Calculated properties

When Y<sub>2</sub>Sc<sub>3</sub>S<sub>6</sub> (space group #12) is calculated with r²SCAN, the mean Y Bader volume is 14.6 Å³, the mean Sc Bader volume is 10.6 Å³ and the mean S Bader volume is 27.7 Å³.